{"formula": "GaN(10-10), with one OH on each top Ga and one H on each top N", "case": "etch step *Ga + *OH + HI(g) → *Ga-I + H2O(g) (HI turning OH into H2O), 0.99 nm² cell", "xc": "r2SCAN+rVV10", "Ga-I distance in the product between the atoms that were meant to bond [Å]": 4.04}